Computed values

Within PW91, La2YScO6 (R3, No. 146) (remark: doubtful: it includes the strain energy of another functional's geometry) is found to have an enthalpy of mixing ΔH_mix from the R3 end members Y3ScO6 and La3ScO6 of -38.59 meV per atom.